First-principles data

When the 17 O atoms (those within 4 Å of the defect) at an O vacancy holding two H (charge 0; as two H on metals; the missing O was bonded to 1 In and 2 Ga; nearest metals Ga at 1.6 Å, In at 2.2 Å, Ga at 2.5 Å, Zn at 2.9 Å and Ga at 3.6 Å) in low-density amorphous InGaZnO4 (5.53 g/cm³) is calculated with DFT-r2SCAN (remark: not checked against measurements; a learned potential made the glass), the site-averaged initial-state O 1s CLBE shift relative to the same sites without the defect is -0.08 eV.
When the reaction H2O2 + Si(OH)2(GeH3)2 → H2O + Si(OH)2(GeH3)(OGeH3) in aqueous solution (in pure water, 1 M undissociated molecules, continuum solvation only) is calculated with DLPNO-CCSD(T)/CBS//B3LYP-D4 plus ωB97M-V/SMD solvation (remark: checked against only a few measurements), the Gibbs free energy of reaction at 25 °C is -476.9 kJ mol⁻¹.